clean Cu(111) vs. amorphous SiO2 with 4.1 OH/nm², initial uptake of dichlorobis(cyclopentadienyl)hafnium after the inhibitor acetylacetone (enol) (100 Pa; a layer with a one-molecule gap in each cell wherever it stays), p_precursor = 10 Pa
functional: transition-state theory on optB88-vdW//r2SCAN+rVV10 (no better than guessing on published processes)
remark: r2SCAN+rVV10 missed its lab check on sticking probabilities; first steps on ideal surfaces, not a film's selectivity; one patch of a glass that a learned potential made; the limits are for a further step that takes 1 s or no time; the reference surface relaxed to a lower form; the slab has a lower form; this approach missed its lab check on selectivity; uptake on Cu(111) is rough; uptake on SiO2 may be too low
lower bound on the orders of magnitude by which uptake is faster on Cu(111) than on SiO2 at 150 °C: -9.2
lower bound on the orders of magnitude by which uptake is faster on Cu(111) than on SiO2 at 250 °C: -8.5
lower bound on the orders of magnitude by which uptake is faster on Cu(111) than on SiO2 at 350 °C: -7.0
upper bound of log_10(r_Cu(111)/r_SiO2), r = uptake rate, at 150 °C: -0.9
upper bound of log_10(r_Cu(111)/r_SiO2), r = uptake rate, at 250 °C: -0.4
upper bound of log_10(r_Cu(111)/r_SiO2), r = uptake rate, at 350 °C: 0.0